First-principles data

wurtzite GaN (space group P63mc), Ir on Ga's site, charge 0, spin 1, about Cs symmetry, nucleus: Ga with 4 N at 1.93 to 1.96 Å, 3.2 Å from the atom with the most spin | hybrid DFT (HSE06) (remark: the isotropic part lacks core polarization) | principal ⁶⁹Ga hyperfine value (smallest in size): -11.3 MHz | principal ⁶⁹Ga hyperfine value (middle in size): -13.0 MHz | principal ⁶⁹Ga hyperfine value (largest in size): -13.2 MHz